{"compound": "SnGe2As3", "space_group": "C2/m", "system": "temperature: 300, mass of: Sn, mass: 72.6", "method": "Boltzmann equation in r2SCAN+rVV10, with Sn's mass set to 72.6", "off-diagonal share of the phonon thermal conductivity at room temperature from r2SCAN Boltzmann transport with one atomic species assigned a different mass [%]": 0.49, "Γ_4ph/Γ_total of heat-carrying phonons at room temperature (r2SCAN, BTE, mass of one element changed) [%]": 6.9, "Λ_50 at room temperature (phonon BTE, r2SCAN, mass of one element changed) [nm]": 81.7, "lattice thermal conductivity along the a axis at room temperature from the Boltzmann transport equation in r2SCAN with the atomic mass of one element changed [W/(m·K)]": 4.50, "b-axis lattice thermal conductivity at room temperature (BTE, r2SCAN) with the atomic mass of one element changed [W/(m·K)]": 22.51, "κ_L along c at room temperature (r2SCAN BTE, mass of one atomic species changed) [W/(m·K)]": 6.11}